Computed values

Task: estimate the the mean of r²SCAN and BEEF-vdW result for O2 on the oxygen-precovered (111) surface of platinum (1/2 monolayer O).
Answer: activation energy for O2 dissociation 1.4 eV, O2 dissociative chemisorption energy 0.583 eV and initial work function before O2 adsorbs 6.11 eV

Task: estimate the PET-MAD (a learned potential) result for O2 on O/Ir(111) (3/8 ML O*, remote from the pair).
Answer: activation energy for O2 dissociation 0.00 eV and O2 dissociative chemisorption energy -4.20 eV